First-principles data

PBE gives Li3Ba4Co2P6 (#63) a max. atomic spin moment ms of 1.800 Bohr magnetons.

WC gives Mn5Ga3 (#193) an average DOS within approximately ±0.4 eV of the Fermi level of 0.783 states/eV per atom, an electron spin polarization in an energy window around EF of -18.62 % and a max. atomic spin moment ms of 3.196 Bohr magnetons.

PET-OMat-S (machine-learned potential) predicts that cubic LaAlO3 (Pm-3m) (+3% uniaxial strain along [001]) has a ΔE vs. the undeformed cell of 7.300 meV per atom and a tension-positive uniaxial stress of 6.925 GPa.

GLLB-SC predicts that ordered Cd0.75Zn0.25Te (#8) has a CBM effective mass of 0.09 mₑ.

PBEsol0 predicts that cubic GaAs (+2% axial strain in the [110] direction) (remark: doubtful: the step to a band edge, which was taken from another method's bands, may not hold here) has a calculated VBM–CBM gap of 1.3 eV. Experimentally, unstrained GaAs (zincblende, F-43m) has a band gap of 1.43 eV.

PBE gives RuCoSi2 (#123) (at a pressure of 9 GPa) a calculated VBM–CBM gap of 0.0 eV.

r2SCAN+rVV10 gives MoSeTe (P-3m1) (remark: doubtful: it includes the strain energy of another functional's geometry) a formation energy from the elements of -0.5 eV atom⁻¹.

HSEsol predicts that a 2D sheet of ordered GaSe0.75S0.25 (biaxial strain ε∥ = -1%) has a conduction band minimum below the vacuum level of 3.4 eV.